Calculated properties

- CsYZnSe3 (Cmcm): r2SCAN+rVV10 static dielectric constant κ 10.2
- CsBeH3 (Immm): r2SCAN+rVV10 magnetization M 0.00 μB per atom
- Zr2SnO5 (P21/c): r2SCAN with independent particles and HSE06's gap, at long wavelengths long-wavelength birefringence in the independent-particle approximation 0.056, n(0) (IPA) 2.32
- LiPdPtZn (F-43m): phonons alone in r2SCAN, at 300 K electron MFP at 300 K from r²SCAN 39.7 nm
- ZrTiNi (Imma): r2SCAN frequency of the lowest Γ-point optical mode -98 cm⁻¹, highest Γ-point phonon frequency without LO–TO splitting 308 cm⁻¹
- rubidium tellurite (C2/m): r2SCAN+rVV10 magnetization M 0.00 μB per atom
- Ca2NiSe (Cmcm): r2SCAN ρ 3.65 g/cm³, energy relative to competing phases 85 meV/atom, cohesive energy Ec 3.97 eV per atom, D(EF) 0.24 per eV per atom
- La2Rh3Si5 (Ibam): r2SCAN ΔEf -1.00 eV per atom
- MgTaN2 (I4_1/amd): r2SCAN ΔEf -1.29 eV per atom
- bismuth(III) arsenate (Cmcm): the Bethe-Salpeter equation (on r2SCAN's bands) BSE-calculated electron–hole binding energy of the lowest-lying spin-singlet exciton 0.519 eV, splitting between the lowest singlet and the lowest bright exciton 29 meV, total oscillator strength of the first bright excitonic transition 5.52 per nm³, polarization-maximized oscillator strength of the lowest bright excitonic transition 16.5 per nm³, exciton singlet–triplet splitting 248.1 meV
- CsIn4As2 (I4/mmm): r2SCAN magnetization M 0.00 μB per atom
- copper strontium tin selenide (Ama2): r2SCAN+rVV10 ρ 5.48 g/cm³, energy relative to competing phases 29 meV/atom, cohesive energy Ec 3.89 eV per atom
- SrBeSiO4 (I-4): DD-RSH-CAM with spin-orbit coupling calculated lowest direct band-to-band transition energy minus band gap in DD-RSH-CAM 0.00 eV
- silver tricyanomethanide (P2_1/m): r2SCAN+D4 ΔEf 0.51 eV per atom
- lead zinc vanadate hydroxide (P2_12_12_1): r2SCAN+rVV10 calculated band-gap energy 3.13 eV
- niobium dioxide chloride (P2_1/m): HSE06+D3 magnetization M 0.00 μB per atom